Computed values

RPBE gives a near-interface Ge dangling bond with three Ge back-bonds at GeO2/Ge(001) (0.9 Å into the Ge from interface 1, total charge 0, reaction: Ge• + HCl → Ge-Cl + H) (remark: one path at one site in one model; an end point may not be fully relaxed; may include a change elsewhere in the stack; not checked against measurements) an energy of the initial state relative to the neutral dangling bond alone and HCl in the gas of 1.19 eV, an energy of the transition state relative to the neutral dangling bond alone and HCl in the gas of 2.87 eV, an energy of the final state relative to the neutral dangling bond alone and HCl in the gas of 2.62 eV and a reaction energy from separated reactants to separated products of 2.42 eV.